r²SCAN run on rhombohedral In3Al2P2As3 (space group No. 160) finished: reciprocal of the direction-averaged inverse hole effective mass = 0.216 m₀